Computed values

We ran rev-vdW-DF2 on an ordered monolayer of C6H6O (R-OH → RO* + H*, R = phenyl, H* on a surface anion) on bare α-Al2O3(0001) (2.56 molecules per nm², 1 per cell) (remark: this kind of calculation missed its lab check; such tilts were far too large) and found that its angle between the chain axis and the surface normal is 73 °.
We ran rev-vdW-DF2 on an ordered monolayer of the thiol C18H38S (R-SH → RS* + ½ H2, R = octadecyl) on Cu(111) (clean surface) (3.64 molecules per nm², 1 per cell) (remark: this kind of calculation missed its lab check; without the metal adatoms that real thiolates bind; such tilts were far too large) and found that its angle between the chain axis and the surface normal is 53 °.
We ran rev-vdW-DF2 on an ordered monolayer of the thiol C11H22S (R-SH → RS* + ½ H2, R = undec-10-enyl) on W(110) (clean surface) (3.54 molecules per nm², 1 per cell) (remark: this kind of calculation missed its lab check; such tilts were far too large) and found that its angle between the chain axis and the surface normal is 51 °.
We ran rev-vdW-DF2 on an ordered monolayer of the alcohol C12H26O (R-OH → RO* + H*, R = dodecyl, H* on a surface anion) on pristine (001) facet of monoclinic-phase WO3 (1.84 molecules per nm², 1 per cell) (remark: this kind of calculation missed its lab check; such tilts were far too large; protons moved, so the layer isn't quite the equation's product) and found that its angle between the chain axis and the surface normal is 70 °.